Zr₃Te(110) slab [P4/mmm], thickness t = 10.5 Å by HSE06 => computed band gap 0.00 eV